## amorphous phase of InGaZnO4 (270 K/ps quench), O atom (bonded to 1 In, 2 Ga and 1 Zn; to 1 In, 1 Ga and 1 Zn without the defect; 3.31 Å from the defect) at interstitial H (charge +1; as a hydroxyl; nearest metals Ga at 2.5 Å, In at 2.7 Å, Zn at 3.0 Å, In at 3.2 Å and Ga at 3.6 Å)
LAK on r²SCAN geometries results
remark: such values missed their lab check; a learned potential made the glass
oxygen-17 quadrupolar coupling C_Q: -4.18 MHz